Simulation summary

We ran RPBE on HfSnGeSiO8 (P-1) and found that its hole effective mass (harmonic mean over directions) is 1.668 m₀ and its ΔH_mix relative to Sn2GeSiO8 (C2/m) and Hf2GeSiO8 (C2/m) is 9.013 meV atom⁻¹.
When a CuNi(001) slab (P4/nmm) (21.1 Å thick layer) is calculated with DFT (PBE), the DOS at the Fermi level is 1.296 states/eV per atom, the spin polarization near EF is -67.81 % and the maximum spin magnetic moment on a single atom is 0.453 μ_B.
We ran DFT (PBE) on a CdTe2Zn(11-20) slab (P3m1) (4.4 Å thick layer) and found that its IP is 5.54 eV.
When Ni substituting for Co (Ni_Co) in Al2Co3Ir3 (P-6m2) (x_Ni = 11.1%) is calculated with DFT (PBE), the density of states N(E) averaged over approximately EF ± 0.4 eV is 1.232 states/eV per atom, the spin polarization near EF is -30.06 %, the total spin magnetic moment of the cell is 9.423 μ_B and the maximum spin magnetic moment on a single atom is 1.065 μ_B.
We ran DFT-LDA on the neutral C self-interstitial (C_i) in orthorhombic CW2 (24-atom simulation cell, W-rich chemical potentials) (remark: doubtful: it includes the strain energy of another functional's geometry) and found that its defect formation enthalpy ΔHf is 1.67 eV.
When an AuMg3(0001) slab (P6_3/mmc) (4.3 Å thick layer) is calculated with DFT-LDA (remark: doubtful: it includes the strain energy of another functional's geometry), the E_surf is 1.07 J/m².
We ran DFT (PBE) on a beta-BFe(010) slab (7.4 Å thick layer) and found that its net magnetic moment μ is 0.62 μB/atom.
We ran PET-OMAD-S (machine-learned potential) on GeSi4Sn (C222_1) and found that its ΔEf is 0.08 eV atom⁻¹.
We ran DFT (PBEsol) on a 2D form of BrGePSn and found that its mean nearest-neighbor separation is 2.575 Å, its thickness d from the bottommost to the topmost atom is 8.900 Å, its length of lattice vector a is 3.824 Å, its unit cell dimension b is 4.486 Å and its Br–neighbour distance averaged over the 2 closest atoms is 2.840 Å.
When GaO3Ti (R3c) is calculated with DFT (PBEsol), the mean atomic volume is 10.2 Å^3/atom.
When N2NbV (Pmm2) is calculated with DFT (PBE), the length of lattice vector a is 2.776 Å, the unit cell dimension b is 2.868 Å and the lattice constant c is 4.939 Å.
We ran DFT (PBEsol) on Al2Ru3Ti (P-3m1) and found that its incompressibility is 227 GPa.
We ran DFT (PBE) on a 2D form of Ge3S4Se4Sn and found that its mean nearest-neighbor separation is 2.519 Å, its thickness d from the bottommost to the topmost atom is 2.964 Å, its length of lattice vector a is 7.211 Å, its Sn–neighbour distance averaged over the 6 closest atoms is 2.628 Å and its Ge–neighbour distance averaged over the 6 closest atoms is 2.528 Å.
We ran DFT (PBEsol) on a neutral Sn vacancy defect (Vac_Sn) (site 2 of 2) in Ag3Au3Sn2 (P-6m2) (24-atom host supercell) and found that its avg. 1NN radial relaxation around the defect (+ outward, − inward) is -0.081 Å and its largest atomic shift in the host crystal is 0.129 Å.
When In2PSb (P3m1) is calculated with DFT (PBE), the wavenumber of the lowest-lying optical phonon at the Brillouin zone centre (negative if imaginary) is 36.93 cm-1.
We ran DFT-LDA on a δ1-MoN(11-20) slab (5.7 Å thick layer) (remark: doubtful: it includes the strain energy of another functional's geometry) and found that its E_surf is 2.55 J/m².
We ran revPBE on F substituting for H (F_H) (14-fold site) in H5La2 (I4_1/amd) (x_F = 10%) and found that its density of states N(E) averaged over approximately EF ± 0.4 eV is 0.175 states/eV per atom.
When the (110) surface of rock-salt SrTe (Fm-3m) (11.9 Å film) is calculated with r2SCAN meta-GGA, the E_surf is 0.66 J/m².
When a wurtzite SZn(10-10) slab (9.8 Å thick layer) is calculated with DFT (PBEsol), the IP is 5.96 eV. Experiment gives SZn (phase not stated) an ionisation energy of 7.5 eV.
We ran DFT (PBE) on a GeHfO4(100) slab (Cmmm) (13.1 Å thick layer) and found that its EA is 6.57 eV.
We ran r2SCAN meta-GGA on a CSZr2 MAX phase(11-20) slab (P6_3/mmc) (5.1 Å thick layer) and found that its density of states N(E) averaged over approximately EF ± 0.2 eV is 0.415 states/eV per atom.
We ran DFT-LDA on a NiAs-type FeTe(10-10) slab (7.1 Å thick layer) and found that its calculated band gap is 0.00 eV.
When a sheet of Y2Te2Se is calculated with r2SCAN+D3(BJ)-ATM, the EA is 4.93 eV.
We ran DFT (PBEsol) on S substituting for Se (S_Se) in a sheet of HfSeTe (on 1 of 12 sublattice sites) and found that its substitution energy E_sub is -0.42 eV.
When the (100) surface of CoPdNiSi6 (Imm2) (5.7 Å film) is calculated with DFT (PBEsol), the work function Φ is 4.90 eV.
When an As2Ga3P(100) slab (Imm2) (7.9 Å thick layer) is calculated with DFT (PBEsol), the IP is 5.09 eV.
We ran SCAN on a Cd2HgS2Te(11-20) slab (P3m1) (6.4 Å thick layer) and found that its calculated band gap is 1.48 eV.
We ran r2SCAN meta-GGA on alpha-Fe2O3 (R-3c) and found that its density of states N(E) averaged over approximately EF ± 0.4 eV is 0.197 states/eV per atom, its spin polarization near EF is -21.32 % and its maximum spin magnetic moment on a single atom is 4.183 μ_B. Experiment gives it an ordered moment of 5 μB (α, corundum, for Fe).
We ran DFT (PBE) on Cr3Fe2 (C2/m) and found that its net magnetic moment μ is 0.77 μB/atom.
We ran rev-vdW-DF2 on Ge2Sb4SeTe7 (Cm) and found that its mean atomic volume is 30.5 Å^3/atom.
We ran DFT (PBE) on a film with its surfaces parallel to the (0001) planes of Co (thickness ≈ 8 Å) and found that its density of states N(E) averaged over approximately EF ± 0.2 eV is 0.766 states/eV per atom, its spin polarization near EF is -60.09 % and its maximum spin magnetic moment on a single atom is 1.751 μ_B.
We ran PET-OMat-S (machine-learned potential) on N3Sc2Y (Immm) (remark: without LO-TO splitting) and found that its highest phonon wavenumber at q = 0 (without LO–TO splitting) is 531 cm-1.